Computed values

Crystal  Space group  System  Theory  Remark  Ionization energy [eV]  experimental value
OsTlO3(11-20) slab  R-3, #148  film thickness 10.9 Å  HISS  -  4.7  -
Ga2AsSb  Pmn21  (100) surface, 6.2 Å film  PBEsol  -  4.8  -
ordered Hf0.5Zr0.5STe  -  2D form  HSE06  -  5.2  -
K2NaBi(10-10) slab  P6_3/mmc, #194  film thickness 4.9 Å  PBEsol  -  1.9  -
beta-NaFeO2-type lithium thioindate(100) slab  -  film thickness 10.3 Å  HISS  -  7.0  -
BaN6 (barium azide)  P2_1/m, #11  (010) face, film thickness 10.8 Å  HSE06  -  6.0  -
HgGaTeI  P3m1, #156  2D form, thickness 1 layer  rVV10  doubtful  5.6  -
Cd2Hg2ZnS5  Cm  (010) surface, 6.1 Å film  PBEsol  -  5.7  -
ordered Mg0.5Zn0.5Sn2O3  -  neutral Sn-site vacancy (site 1 of 4) in a sheet, 36 atoms per supercell  LDA  doubtful  4.7  -
Mg2GeO4 (magnesium orthogermanate)  Pbam, #55  (010) face, film thickness 4.5 Å  r2SCAN  -  6.0  -
ZnO (zinc oxide)  Pbca, #61  (100) face, film thickness 8.2 Å  HSEsol  -  6.5  ZnO (P63mc): ionisation energy 7.47 eV (valence band maximum relative to vacuum)
α-quartz germania(10-11) slab  P3_121, #152  film thickness 10.3 Å  AM05  -  7.3  -
BaSiF6 (barium fluorosilicate)  R-3m, #166  (11-20) face, film thickness 10.8 Å  r2SCAN  -  9.1  -
Pt4S3Se5  Cm  sheet, 1 layer  rVV10  doubtful  5.7  -
Cd4ZnS3Se2  Cm  (010) surface, 6.2 Å film  r2SCAN  -  6.0  -
FrSnAs(10-10) slab  P6_3mc, #186  film thickness 7.3 Å  r2SCAN  -  2.8  -